Computed values

a-SiO2 with OH coverage of 4.1 nm⁻², intact adsorbed WCl6, adsorbed at a surface density of 0.69 × 10¹⁴ per cm² / r2SCAN on r2SCAN+rVV10 geometries (remark: one small patch, and a learned potential made the glass; the surface is metastable, as it has a lower form) / vacuum-level shift upon adsorption (vs. the adsorbate-free surface): -0.07 eV
zirconium diboride in P6/mmm, tin diffusion by exchange with a vacancy, on the Zr sublattice, in a pair with one Zr vacancy / PBEsol on r2SCAN geometries (remark: not checked against measurements; activation energies built on it missed their lab check) / migration barrier within the (001) plane: 5.30 eV / upper bound on the migration barrier for three-dimensional diffusion: 8.80 eV / energy of the highest solute–vacancy exchange transition state above the lowest-energy solute–vacancy pair: 0.83 eV
hydroxylated MgO(111), with 13.1 bridging OH per nm², reaction O-H* + ZnEt2 → O-ZnEt* + C2H6 (first ligand exchange), 0.91 nm² surface cell / RPBE//r2SCAN+rVV10 (remark: r2SCAN+rVV10 missed its lab check on barriers) / activation energy from the adsorbed state: 1.02 eV / E_TS relative to the separated reactants: 1.45 eV / reverse barrier from the adsorbed products: 1.87 eV / overall energy barrier including desorption (largest rise from any state to a subsequent one): 1.45 eV
wurtzite-type Al0.67Sc0.33N(0001) capacitor with Ti-terminated TiN(111) electrodes at zero bias, 8 cation planes thick, ordered alloy with zigzag chains of the minority cation, rock-salt TiN strained to the film, abrupt single-domain model, W replacing the metal in the electrode's first plane at the top interface, P pointing away from the top interface / RPBE on r2SCAN+rVV10 geometries (remark: not checked against measurements; the electrode is strained by up to 5.6%; an electrode reconstructed) / modification-induced shift of the top electron barrier height relative to the unmodified interface: -0.02 eV
decomposition of adsorbed Rh(cyclo[C(CHCH3)CHCHCHCH])(1,3-cyclohexadiene) to adsorbed Rh(1,3-cyclohexadiene) and adsorbed cyclo[C(CHCH3)CHCHCHCH] on the (111) surface of rhodium, chd: 1,3-cyclohexadiene / harmonic transition-state theory on rev-vdW-DF2 (remark: this method missed its lab check on barriers) / log10 of the site-normalized backward rate constant in s⁻¹ at unit coverages, 300 °C: 3.6
IrCp(CO)2 adsorbed on Ir(211) precovered with 7.7 NH per nm², 1.82 nm² surface supercell / rev-vdW-DF2 / total net Bader charge summed over the adsorbate atoms: -0.42 e / Δφ on adsorption: 0.35 eV / highest harmonic vibrational frequency of the adsorbate: 3086 1/cm
gas-phase dissociative electron attachment e⁻ + NbF5(PMe3) → NbF5⁻ + PMe3 / r2SCAN-D4//ωB97X-D3(BJ) (remark: not checked against measurements) / 0 K thermochemical threshold energy: -0.39 eV
Ta(110) (clean surface), surface Ta atom (bonded to H and 10 Ta; level with the adsorbate-free surface's top heavy atom; one of 2 alike) beside reacted OH (split into O (on Ta) and H (on Ta)), adsorbed at a surface density of 0.81 × 10¹⁴ per cm² / RPBE ΔSCF on r2SCAN+rVV10 geometries (remark: other products may be lower) / Ta 4f7/2 core-level binding energy relative to E_F (calibrated against one experimental peak): 21.98 eV / E_B(Ta 4f7/2) − E_B(substrate Ta 4f7/2): 0.42 eV
interstitial H in amorphous Sn-Zn oxide (Sn:Zn = 2:1) / DFT (r2SCAN) (remark: a learned potential made the glass; not checked against measurements; leaves out levels buried in the valence band; some of its traps are shallow in r2SCAN, and may ionise in a larger cell) / site-to-site scatter (1σ) of the occupied KS defect level, charge state -1, hydroxyl and two trapped electrons: 0.49 eV
borosilicate glass with four B to 15 Si (modelled as Si30B8O72), one HF molecule, at one cell's bottleneck, in a ring of 8 Si and 8 O atoms, centred 1.85 Å from the nearest atom of the undisturbed glass, closest contact H to O 1.63 Å, at the transition state / r2SCAN+rVV10 (remark: the glass is a bond-switching model) / net Bader charge on the molecule: -0.04 e / separation of the bonded atoms in the molecule: 0.954 Å / maximum host-atom displacement: 0.88 Å / E_strain (glass): 0.32 eV
3C-silicon carbide, copper substituting for silicon, 3C polytype, charge -2, spin 1/2, about C1 symmetry, nucleus: Cu with 4 C at 2.01 to 2.04 Å, part of the defect and with the most spin / r2SCAN on HSE06 geometries (remark: transition-metal guests' couplings missed their lab check; the orbital term is left out, and may be large) / anisotropic part (A∥ − A_iso)/2 of the ⁶³Cu hyperfine interaction: -77.5 MHz
amorphous In-Zn oxide (In:Zn = 1:1), Zn atom (bonded to 4 O; 3.56 Å from the defect) at an O vacancy (charge +2; the missing O was bonded to 1 In and 2 Zn; nearest metals Zn at 2.0 Å, Zn at 2.1 Å, In at 2.2 Å, Zn at 3.4 Å and Zn at 3.6 Å) / DFT (r2SCAN) (remark: not checked against measurements; a learned potential made the glass; without the cell's charged background, about 0.2 eV higher per unit of positive charge; with the core hole its sign may differ) / initial-state Zn 1s core-level shift (CLS) from the mean Zn binding energy in the defect-free film: 0.38 eV / Zn 1s binding energy shift in the initial-state approximation, relative to the same atom without the defect: 0.06 eV